ωB97M-V/SMD//B3LYP-D4 with no outer waters run on [Zn(C2H7NO)2(H2O)2]²⁺ complex in water, octahedral, singlet, ligand bound by 2 alcohol OH and 2 amine N, protonated at coordinated alcohol O ×2; ligand, in any protonation state: ethanolamine finished: HOMO energy = -10.442 eV, LUMO energy (may be a diffuse state) = 0.495 eV, continuum solvation energy = -804.3 kJ/mol, dipole moment (about the center of mass) = 0.70 D
ωB97M-V/SMD//B3LYP-D4 with no outer waters run on aqueous [Si(C4H3O5)(OH)3]²⁻ ion, tetrahedral, singlet, ligand bound by 1 alcohol O; ligand, in any protonation state: L-malate finished: HOMO energy = -9.479 eV, LUMO energy (may be a diffuse state) = 0.871 eV, continuum solvation energy = -801.0 kJ/mol, dipole moment (about the center of mass) = 10.85 D
ωB97M-V/SMD//B3LYP-D4 with no outer waters run on [Ru(C2H4NO2)(H2O)4]²⁺ complex in water, octahedral, doublet, ligand bound by 1 amine N and 1 carboxyl O; ligand, in any protonation state: glycinate finished: HOMO energy = -9.983 eV, LUMO energy (may be a diffuse state) = -1.332 eV, continuum solvation energy = -1040.0 kJ/mol, dipole moment (about the center of mass) = 19.90 D
ωB97M-V/SMD//B3LYP-D4 with no outer waters run on [Ni(C3H3NS)(H2O)5]²⁺ complex in water, octahedral, triplet, ligand bound by 1 ring N; ligand, in any protonation state: thiazole finished: HOMO energy = -9.854 eV, LUMO energy (may be a diffuse state) = 0.407 eV, continuum solvation energy = -834.8 kJ/mol, dipole moment (about the center of mass) = 9.97 D
ωB97M-V/SMD//B3LYP-D4 with no outer waters run on water-solvated anion C2H7O7P2⁻, singlet, closed by a hydrogen bond from an acidic OH to another of its oxygens, protonated at alcohol O and phosphoryl O ×3; ligand, in any protonation state: 1-hydroxyethane-1,1-diphosphonate finished: HOMO energy = -9.700 eV, LUMO energy (may be a diffuse state) = 0.871 eV, continuum solvation energy = -254.8 kJ/mol, dipole moment (about the center of mass) = 6.24 D
ωB97M-V/SMD//B3LYP-D4 with no outer waters run on aqueous [Mo(H2PO4)(H2O)5]²⁺, octahedral, quartet, ligand bound by 1 phosphoryl O, protonated at phosphoryl O ×2; ligand, in any protonation state: phosphate finished: HOMO energy = -9.224 eV, LUMO energy (may be a diffuse state) = 0.320 eV, continuum solvation energy = -988.3 kJ/mol, dipole moment (about the center of mass) = 20.69 D
ωB97M-V/SMD//B3LYP-D4 with no outer waters run on water-solvated [Sn(C2H4NO2)(OH)3(H2O)] complex, distorted octahedral, singlet, ligand bound by 1 amine N and 1 carboxyl O; ligand, in any protonation state: glycinate finished: HOMO energy = -10.376 eV, LUMO energy (may be a diffuse state) = 0.302 eV, continuum solvation energy = -194.7 kJ/mol, dipole moment = 12.96 D
ωB97M-V/SMD//B3LYP-D4 with no outer waters run on water-solvated [GaCl3(H2O)] complex, tetrahedral, spin multiplicity 1 finished: HOMO energy = -10.999 eV, LUMO energy (may be a diffuse state) = 0.235 eV, continuum solvation energy = -87.0 kJ/mol, dipole moment = 8.43 D
ωB97M-V/SMD//B3LYP-D4 with no outer waters run on [Hf(C6H5O7)(OH)2(H2O)2]- (solvent: water), capped octahedral, singlet, ligand bound by 1 alcohol O and 2 carboxyl O, protonated at carboxyl O; ligand, in any protonation state: citrate finished: HOMO energy = -9.584 eV, LUMO energy (may be a diffuse state) = 0.679 eV, continuum solvation energy = -349.1 kJ/mol, dipole moment (about the center of mass) = 15.31 D
ωB97M-V/SMD//B3LYP-D4 with no outer waters run on aqueous [Si(C2H2O3)(OH)3]⁻, trigonal bipyramidal, singlet, ligand bound by 1 alcohol O and 1 carboxyl O; ligand, in any protonation state: glycolate finished: HOMO energy = -9.943 eV, LUMO energy (may be a diffuse state) = 0.818 eV, continuum solvation energy = -265.8 kJ/mol, dipole moment (about the center of mass) = 2.82 D
ωB97M-V/SMD//B3LYP-D4 with no outer waters run on [Co(H3SiO4)(H2O)5]²⁺ complex in water, octahedral, singlet, ligand bound by 1 O, protonated at O ×3; ligand, in any protonation state: silicate finished: HOMO energy = -11.397 eV, LUMO energy (may be a diffuse state) = -0.982 eV, continuum solvation energy = -911.4 kJ/mol, dipole moment (about the center of mass) = 10.07 D
ωB97M-V/SMD//B3LYP-D4 with no outer waters run on [Ga(C6H5O2)(H2O)4]²⁺ complex in water, octahedral, singlet, ligand bound by 1 phenolic O and 1 phenolic OH, protonated at coordinated phenolic O; ligand, in any protonation state: catecholate finished: HOMO energy = -8.432 eV, LUMO energy (may be a diffuse state) = 0.200 eV, continuum solvation energy = -994.7 kJ/mol, dipole moment (about the center of mass) = 23.12 D
ωB97M-V/SMD//B3LYP-D4 with no outer waters run on monocation [Sr(C2H4NO2)(H2O)7]⁺ in water solution, dodecahedral, singlet, ligand bound by 1 carboxyl O; ligand, in any protonation state: glycinate finished: HOMO energy = -9.729 eV, LUMO energy (may be a diffuse state) = 0.356 eV, continuum solvation energy = -346.6 kJ/mol, dipole moment (about the center of mass) = 17.42 D
ωB97M-V/SMD//B3LYP-D4 with no outer waters run on aqueous [Cr(C2H8N2)(H2O)4]³⁺, octahedral, quartet, ligand bound by 2 amine N; ligand, in any protonation state: ethylenediamine finished: HOMO energy = -11.980 eV, LUMO energy (may be a diffuse state) = -0.219 eV, continuum solvation energy = -1864.9 kJ/mol, dipole moment (about the center of mass) = 6.40 D
ωB97M-V/SMD//B3LYP-D4 with no outer waters run on aqueous [Ta(C6H4O2)(OH)3(H2O)], distorted octahedral, singlet, ligand bound by 2 phenolic O; ligand, in any protonation state: catecholate finished: HOMO energy = -8.034 eV, LUMO energy (may be a diffuse state) = 0.696 eV, continuum solvation energy = -118.9 kJ/mol, dipole moment = 6.93 D
ωB97M-V/SMD//B3LYP-D4 with no outer waters run on water-solvated [Zn(H3SiO4)2(H2O)3] complex, trigonal bipyramidal, singlet, ligand bound by 2 O, protonated at O ×6; ligand, in any protonation state: silicate finished: HOMO energy = -10.258 eV, LUMO energy (may be a diffuse state) = 0.322 eV, continuum solvation energy = -258.0 kJ/mol, dipole moment = 21.12 D